First-principles data

1. InGa2Al2P5 (space group Cm), neutral P-site vacancy (V_P) (next to 1 Al, 2 Ga and 1 In), vs. pure elements, 30 atoms/cell: HSE (remark: doubtful: it includes the strain energy of another functional's geometry) defect formation energy 3.83 eV
2. Zn4Se3Te (space group Pmm2), neutral Se-site vacancy (V_Se) (site 1 of 2), vs. pure elements, 32 atoms/cell: r2SCAN+D3(BJ) defect formation energy 2.79 eV
3. Si8CGe7 (space group Cm), neutral Si-site vacancy (V_Si) (site 5 of 6), vs. pure elements, 32 atoms/cell: PET-OMat-S (machine-learned potential) defect formation energy 2.03 eV
4. Ga2Al5P7 (space group Imm2), neutral Al-site vacancy (V_Al) (site 3 of 3), vs. pure elements, 28 atoms/cell: GGA-PBEsol defect formation energy 5.01 eV
5. Ni3Au4 (space group I4/mmm), neutral H interstitial, 35-atom cell, Ni-rich: PET-OMat-S (machine-learned potential) defect formation energy -0.05 eV
6. D019 Mg3Y, neutral Mg-on-Y antisite defect (Mg_Y), Y-rich environment, 24 atoms per supercell: GGA-PBEsol defect formation energy 0.82 eV
7. LaAuAl (space group Imm2), neutral La-on-Au antisite defect (La_Au), vs. pure elements, 24 atoms/cell: HSE (remark: doubtful: it includes the strain energy of another functional's geometry) defect formation energy 2.79 eV
8. Y5Sc3As8 (space group R-3m), neutral Sc-on-Y antisite defect (Sc_Y) (site 2 of 3), vs. pure elements, 32 atoms/cell: mBEEF defect formation energy 0.42 eV
9. Sc3Cu2Zn3 (space group P-62m), neutral interstitial He (He_i), vs. pure elements, 24 atoms/cell: GGA-PBEsol defect formation energy 1.49 eV
10. InGaAl4As6 (space group P3m1), neutral Al-on-As antisite defect (Al_As) (site 2 of 6), vs. pure elements, 48 atoms/cell: GGA-PBEsol (remark: doubtful) defect formation energy 3.30 eV
11. Ga5AlPSb5 (space group P1), neutral P-on-Ga antisite defect (P_Ga) (site 3 of 5), vs. pure elements, 24 atoms/cell: PET-OMat-S (machine-learned potential) defect formation energy 1.72 eV
12. Sr3Al2MoO9 (space group P-3m1), neutral Mo-on-Al antisite, 45-atom cell, from the pure elements: r²SCAN defect formation energy 3.05 eV